HSE06 predicts that monoclinic ZnMg2Te3O12 (C2/m, No. 12) has a volume of 11.7 A^3/atom.